Calculated properties

NaAgP4Bi2Se12 (space group P1) / PBEsol (remark: doubtful: it includes the strain energy of another functional's geometry) / energy of mixing ΔE_mix (reference states: NaP2BiSe6 and AgP2BiSe6, both in space group P21) 1.890 meV/atom